Q: What does scalar-relativistic r²SCAN give for an isolated pair of neutral He and Be atoms (lowest electronic state found)?
A: The highest occupied molecular orbital (HOMO) energy at r = 0.25 Å is -6.89 eV, the highest occupied molecular orbital (HOMO) energy at r = 0.3 Å is -6.28 eV, the highest occupied molecular orbital (HOMO) energy at r = 0.35 Å is -5.83 eV, the highest occupied molecular orbital (HOMO) energy at r = 0.4 Å is -5.50 eV, the highest occupied molecular orbital (HOMO) energy at r = 0.45 Å is -5.25 eV and the highest occupied molecular orbital (HOMO) energy at r = 0.5 Å is -5.06 eV.

Q: What does scalar-relativistic r²SCAN give for a neutral H atom interacting with a neutral Cu atom in vacuum (lowest electronic state found)?
A: The highest occupied molecular orbital (HOMO) energy at r = 0.25 Å is -5.99 eV, the highest occupied molecular orbital (HOMO) energy at r = 0.3 Å is -6.03 eV, the highest occupied molecular orbital (HOMO) energy at r = 0.35 Å is -6.09 eV, the highest occupied molecular orbital (HOMO) energy at r = 0.4 Å is -6.14 eV, the highest occupied molecular orbital (HOMO) energy at r = 0.45 Å is -6.19 eV and the highest occupied molecular orbital (HOMO) energy at r = 0.5 Å is -6.22 eV.

Task: estimate the scalar-relativistic r²SCAN result for an isolated pair of neutral Se and Ir atoms (lowest electronic state found).
Answer: highest occupied molecular orbital (HOMO) energy at r = 1.4 Å -4.32 eV, highest occupied molecular orbital (HOMO) energy at r = 1.5 Å -4.42 eV, highest occupied molecular orbital (HOMO) energy at r = 1.6 Å -4.58 eV, highest occupied molecular orbital (HOMO) energy at r = 1.8 Å -4.99 eV and highest occupied molecular orbital (HOMO) energy at r = 2 Å -5.75 eV

Q: What does scalar-relativistic r²SCAN give for a neutral Ti atom interacting with a neutral Os atom in vacuum (lowest electronic state found)?
A: The highest occupied molecular orbital (HOMO) energy at r = 0.7 Å is -3.16 eV, the highest occupied molecular orbital (HOMO) energy at r = 0.8 Å is -3.71 eV, the highest occupied molecular orbital (HOMO) energy at r = 0.9 Å is -3.76 eV, the highest occupied molecular orbital (HOMO) energy at r = 1 Å is -3.67 eV, the highest occupied molecular orbital (HOMO) energy at r = 1.1 Å is -3.60 eV and the highest occupied molecular orbital (HOMO) energy at r = 1.2 Å is -3.59 eV.

Q: What does scalar-relativistic r²SCAN give for a neutral Al atom interacting with a neutral Se atom in vacuum (lowest electronic state found)?
A: The highest occupied molecular orbital (HOMO) energy at r = 1.2 Å is -4.10 eV, the highest occupied molecular orbital (HOMO) energy at r = 1.3 Å is -4.56 eV, the highest occupied molecular orbital (HOMO) energy at r = 1.4 Å is -4.98 eV, the highest occupied molecular orbital (HOMO) energy at r = 1.5 Å is -5.34 eV, the highest occupied molecular orbital (HOMO) energy at r = 1.6 Å is -5.63 eV and the highest occupied molecular orbital (HOMO) energy at r = 1.8 Å is -6.06 eV.

Task: estimate the scalar-relativistic r²SCAN result for an isolated pair of neutral B and Te atoms (lowest electronic state found).
Answer: highest occupied molecular orbital (HOMO) energy at r = 0.15 Å -2.22 eV, highest occupied molecular orbital (HOMO) energy at r = 0.2 Å -1.33 eV, highest occupied molecular orbital (HOMO) energy at r = 0.25 Å -2.16 eV, highest occupied molecular orbital (HOMO) energy at r = 0.3 Å -2.07 eV, highest occupied molecular orbital (HOMO) energy at r = 0.35 Å -1.33 eV and highest occupied molecular orbital (HOMO) energy at r = 0.4 Å -2.53 eV

Task: estimate the scalar-relativistic r²SCAN result for a neutral Co atom interacting with a neutral Sb atom in vacuum (lowest electronic state found).
Answer: highest occupied molecular orbital (HOMO) energy at r = 0.3 Å -3.36 eV, highest occupied molecular orbital (HOMO) energy at r = 0.35 Å -2.12 eV, highest occupied molecular orbital (HOMO) energy at r = 0.4 Å -6.49 eV, highest occupied molecular orbital (HOMO) energy at r = 0.45 Å -6.47 eV, highest occupied molecular orbital (HOMO) energy at r = 0.5 Å -5.72 eV and highest occupied molecular orbital (HOMO) energy at r = 0.6 Å -5.68 eV

Q: What does scalar-relativistic r²SCAN give for a neutral Cd atom interacting with a neutral Pt atom in vacuum (lowest electronic state found)?
A: The highest occupied molecular orbital (HOMO) energy at r = 0.4 Å is -4.68 eV, the highest occupied molecular orbital (HOMO) energy at r = 0.45 Å is -5.25 eV, the highest occupied molecular orbital (HOMO) energy at r = 0.5 Å is -5.93 eV, the highest occupied molecular orbital (HOMO) energy at r = 0.6 Å is -6.29 eV, the highest occupied molecular orbital (HOMO) energy at r = 0.7 Å is -6.29 eV and the highest occupied molecular orbital (HOMO) energy at r = 0.8 Å is -6.46 eV.

Q: What does scalar-relativistic r²SCAN give for a neutral Sb atom interacting with a neutral Os atom in vacuum (lowest electronic state found)?
A: The highest occupied molecular orbital (HOMO) energy at r = 0.4 Å is -5.34 eV, the highest occupied molecular orbital (HOMO) energy at r = 0.45 Å is -5.51 eV, the highest occupied molecular orbital (HOMO) energy at r = 0.5 Å is -5.68 eV, the highest occupied molecular orbital (HOMO) energy at r = 0.6 Å is -3.10 eV, the highest occupied molecular orbital (HOMO) energy at r = 0.7 Å is -2.51 eV and the highest occupied molecular orbital (HOMO) energy at r = 0.8 Å is -3.21 eV.

Task: estimate the scalar-relativistic r²SCAN result for a neutral Mg atom interacting with a neutral S atom in vacuum (lowest electronic state found).
Answer: highest occupied molecular orbital (HOMO) energy at r = 0.125 Å -3.85 eV, highest occupied molecular orbital (HOMO) energy at r = 0.15 Å -4.19 eV, highest occupied molecular orbital (HOMO) energy at r = 0.2 Å -4.70 eV, highest occupied molecular orbital (HOMO) energy at r = 0.25 Å -5.11 eV, highest occupied molecular orbital (HOMO) energy at r = 0.3 Å -5.27 eV and highest occupied molecular orbital (HOMO) energy at r = 0.35 Å -5.05 eV

Q: What does scalar-relativistic r²SCAN give for a neutral Kr atom interacting with a neutral Pt atom in vacuum (lowest electronic state found)?
A: The highest occupied molecular orbital (HOMO) energy at r = 0.8 Å is -3.73 eV, the highest occupied molecular orbital (HOMO) energy at r = 0.9 Å is -5.25 eV, the highest occupied molecular orbital (HOMO) energy at r = 1 Å is -6.62 eV, the highest occupied molecular orbital (HOMO) energy at r = 1.1 Å is -6.28 eV, the highest occupied molecular orbital (HOMO) energy at r = 1.2 Å is -6.03 eV and the highest occupied molecular orbital (HOMO) energy at r = 1.3 Å is -5.87 eV.

Task: estimate the scalar-relativistic r²SCAN result for a neutral C atom interacting with a neutral Sn atom in vacuum (lowest electronic state found).
Answer: highest occupied molecular orbital (HOMO) energy at r = 1 Å -7.49 eV, highest occupied molecular orbital (HOMO) energy at r = 1.1 Å -7.39 eV, highest occupied molecular orbital (HOMO) energy at r = 1.2 Å -7.18 eV, highest occupied molecular orbital (HOMO) energy at r = 1.3 Å -6.92 eV, highest occupied molecular orbital (HOMO) energy at r = 1.4 Å -6.65 eV and highest occupied molecular orbital (HOMO) energy at r = 1.5 Å -6.40 eV

Task: estimate the scalar-relativistic r²SCAN result for a neutral V atom interacting with a neutral Os atom in vacuum (lowest electronic state found).
Answer: highest occupied molecular orbital (HOMO) energy at r = 0.3 Å -5.12 eV, highest occupied molecular orbital (HOMO) energy at r = 0.35 Å -5.44 eV, highest occupied molecular orbital (HOMO) energy at r = 0.4 Å -4.77 eV, highest occupied molecular orbital (HOMO) energy at r = 0.45 Å -2.76 eV, highest occupied molecular orbital (HOMO) energy at r = 0.5 Å -3.07 eV and highest occupied molecular orbital (HOMO) energy at r = 0.6 Å -2.45 eV

Q: What does scalar-relativistic r²SCAN give for a neutral P atom interacting with a neutral V atom in vacuum (lowest electronic state found)?
A: The highest occupied molecular orbital (HOMO) energy at r = 0.45 Å is -4.91 eV, the highest occupied molecular orbital (HOMO) energy at r = 0.5 Å is -5.44 eV, the highest occupied molecular orbital (HOMO) energy at r = 0.6 Å is -5.54 eV, the highest occupied molecular orbital (HOMO) energy at r = 0.7 Å is -4.96 eV, the highest occupied molecular orbital (HOMO) energy at r = 0.8 Å is -3.97 eV and the highest occupied molecular orbital (HOMO) energy at r = 0.9 Å is -3.88 eV.

Q: What does scalar-relativistic r²SCAN give for a neutral B atom interacting with a neutral Ge atom in vacuum (lowest electronic state found)?
A: The highest occupied molecular orbital (HOMO) energy at r = 1.4 Å is -5.94 eV, the highest occupied molecular orbital (HOMO) energy at r = 1.5 Å is -5.67 eV and the highest occupied molecular orbital (HOMO) energy at r = 1.6 Å is -5.52 eV.

Task: estimate the scalar-relativistic r²SCAN result for a neutral Kr atom interacting with a neutral Te atom in vacuum (lowest electronic state found).
Answer: highest occupied molecular orbital (HOMO) energy at r = 0.7 Å -3.82 eV, highest occupied molecular orbital (HOMO) energy at r = 0.8 Å -3.79 eV, highest occupied molecular orbital (HOMO) energy at r = 0.9 Å -3.91 eV, highest occupied molecular orbital (HOMO) energy at r = 1 Å -4.06 eV, highest occupied molecular orbital (HOMO) energy at r = 1.1 Å -4.16 eV and highest occupied molecular orbital (HOMO) energy at r = 1.2 Å -4.22 eV

Task: estimate the scalar-relativistic r²SCAN result for a neutral Al atom interacting with a neutral Ge atom in vacuum (lowest electronic state found).
Answer: highest occupied molecular orbital (HOMO) energy at r = 1.1 Å -6.18 eV, highest occupied molecular orbital (HOMO) energy at r = 1.2 Å -6.27 eV, highest occupied molecular orbital (HOMO) energy at r = 1.3 Å -6.00 eV, highest occupied molecular orbital (HOMO) energy at r = 1.4 Å -5.73 eV, highest occupied molecular orbital (HOMO) energy at r = 1.5 Å -5.47 eV and highest occupied molecular orbital (HOMO) energy at r = 1.6 Å -5.24 eV

Q: What does scalar-relativistic r²SCAN give for an isolated pair of neutral La and Au atoms (lowest electronic state found)?
A: The highest occupied molecular orbital (HOMO) energy at r = 0.9 Å is -2.47 eV, the highest occupied molecular orbital (HOMO) energy at r = 1 Å is -2.36 eV, the highest occupied molecular orbital (HOMO) energy at r = 1.1 Å is -2.79 eV, the highest occupied molecular orbital (HOMO) energy at r = 1.2 Å is -3.03 eV, the highest occupied molecular orbital (HOMO) energy at r = 1.3 Å is -3.11 eV and the highest occupied molecular orbital (HOMO) energy at r = 1.4 Å is -3.10 eV.

Q: What does scalar-relativistic r²SCAN give for an isolated pair of neutral Cu and Re atoms (lowest electronic state found)?
A: The highest occupied molecular orbital (HOMO) energy at r = 0.35 Å is -5.59 eV, the highest occupied molecular orbital (HOMO) energy at r = 0.4 Å is -6.10 eV, the highest occupied molecular orbital (HOMO) energy at r = 0.45 Å is -5.57 eV, the highest occupied molecular orbital (HOMO) energy at r = 0.5 Å is -4.99 eV, the highest occupied molecular orbital (HOMO) energy at r = 0.6 Å is -4.49 eV and the highest occupied molecular orbital (HOMO) energy at r = 0.7 Å is -5.17 eV.

Q: What does scalar-relativistic r²SCAN give for an isolated pair of neutral Be and Si atoms (lowest electronic state found)?
A: The highest occupied molecular orbital (HOMO) energy at r = 1.2 Å is -5.45 eV, the highest occupied molecular orbital (HOMO) energy at r = 1.3 Å is -5.07 eV, the highest occupied molecular orbital (HOMO) energy at r = 1.4 Å is -4.76 eV, the highest occupied molecular orbital (HOMO) energy at r = 1.5 Å is -5.26 eV, the highest occupied molecular orbital (HOMO) energy at r = 1.6 Å is -5.40 eV and the highest occupied molecular orbital (HOMO) energy at r = 1.8 Å is -5.53 eV.

Q: What does scalar-relativistic r²SCAN give for a neutral Al atom interacting with a neutral Ta atom in vacuum (lowest electronic state found)?
A: The highest occupied molecular orbital (HOMO) energy at r = 0.6 Å is -5.04 eV, the highest occupied molecular orbital (HOMO) energy at r = 0.7 Å is -4.60 eV, the highest occupied molecular orbital (HOMO) energy at r = 0.8 Å is -4.38 eV, the highest occupied molecular orbital (HOMO) energy at r = 0.9 Å is -3.77 eV, the highest occupied molecular orbital (HOMO) energy at r = 1 Å is -3.69 eV and the highest occupied molecular orbital (HOMO) energy at r = 1.1 Å is -3.91 eV.

Task: estimate the scalar-relativistic r²SCAN result for a neutral H atom interacting with a neutral Ar atom in vacuum (lowest electronic state found).
Answer: highest occupied molecular orbital (HOMO) energy at r = 1.2 Å -2.76 eV, highest occupied molecular orbital (HOMO) energy at r = 1.3 Å -3.21 eV, highest occupied molecular orbital (HOMO) energy at r = 1.4 Å -3.77 eV, highest occupied molecular orbital (HOMO) energy at r = 1.5 Å -4.35 eV, highest occupied molecular orbital (HOMO) energy at r = 1.6 Å -4.91 eV and highest occupied molecular orbital (HOMO) energy at r = 1.8 Å -5.87 eV

Task: estimate the scalar-relativistic r²SCAN result for an isolated pair of neutral Se and Sb atoms (lowest electronic state found).
Answer: highest occupied molecular orbital (HOMO) energy at r = 0.7 Å -2.66 eV, highest occupied molecular orbital (HOMO) energy at r = 0.8 Å -2.47 eV, highest occupied molecular orbital (HOMO) energy at r = 0.9 Å -2.45 eV, highest occupied molecular orbital (HOMO) energy at r = 1 Å -2.53 eV, highest occupied molecular orbital (HOMO) energy at r = 1.1 Å -2.65 eV and highest occupied molecular orbital (HOMO) energy at r = 1.2 Å -2.77 eV

Task: estimate the scalar-relativistic r²SCAN result for a neutral Rb atom interacting with a neutral Hg atom in vacuum (lowest electronic state found).
Answer: highest occupied molecular orbital (HOMO) energy at r = 1.4 Å -2.52 eV, highest occupied molecular orbital (HOMO) energy at r = 1.5 Å -2.44 eV, highest occupied molecular orbital (HOMO) energy at r = 1.6 Å -2.34 eV, highest occupied molecular orbital (HOMO) energy at r = 1.8 Å -2.14 eV, highest occupied molecular orbital (HOMO) energy at r = 2 Å -1.97 eV and highest occupied molecular orbital (HOMO) energy at r = 2.2 Å -1.84 eV